Calculated properties

- GaAl3N3P in P3m1, Zn substituting for Al (site 3 of 3), 8.33% Zn: PBE density of states within about 0.4 eV of the Fermi level 0.046 states/eV per atom
- rhombohedral HfTi4CN4 in No. 160, Se replacing N (Se_N) (site 2 of 4), 25% Se-doped: PBE density of states within about 0.4 eV of the Fermi level 0.436 states/eV per atom